First-principles data

Si(OH)2F–OSi(OH)3 + H3O⁺(aq) (Si–O acid hydrolysis, SiO2 cluster model), A-type (associative) path, +1 explicit H2O, 1 M etchant by ωB97M-V/SMD//B3LYP-D4 (remark: this method missed its lab check; with so few waters the separated reactants lie too high, so the etchant seems too reactive) => Eel(INT3, adduct) − Eel(separated reactants) 21.4 kJ mol⁻¹, electronic energy of the product complex relative to the isolated reactants -18.2 kJ mol⁻¹
H2O2-mediated Si–O bond scission in the SiO2 model cluster SiF3-OSi(OH)3 in water without cleavage of the etchant's O–O bond, plus 3 explicit H2O, etchant conc. 1 M, proceeding associatively by ωB97M-V/SMD//B3LYP-D4 (remark: this method missed its lab check) => Eel(INT3, adduct) − Eel(separated reactants) -34.5 kJ mol⁻¹, electronic energy of the fourth transition state relative to the separated reactants (Si-O breaks and H transfer) -14.1 kJ/mol, electronic energy of the product complex relative to the isolated reactants -29.1 kJ mol⁻¹